DFT results

When an O vacancy with added H near the interface of amorphous ZrO2 on amorphous SiO2 (0.3 Å into the amorphous ZrO2 from interface 1) is calculated with r2SCAN (remark: one site in one model; a metastable level in HSE06; the glass itself may hold the carrier; the passivant doesn't stay bonded at the defect; includes a wider rearrangement of the stack; the same calculation in HSE06 missed its lab check), the transition level above valence band of amorphous ZrO2 (+3/+2) is 3.78 eV and the transition level above valence band of amorphous ZrO2 (+2/+1) is 0.10 eV.
We ran HISS on oxygen interstitial close to the amorphous ZrO₂/amorphous Al₂O₃ interface (d = 4.4 Å into a-ZrO₂ (interface 2), coordination 2 O + 1 Zr for charge +2 and 3 Zr for charge -2) (remark: one site in one model; a metastable level in HSE06; the same calculation in HSE06 missed its lab check) and found that its transition level above valence band of amorphous ZrO2 (0/-1) is 2.49 eV.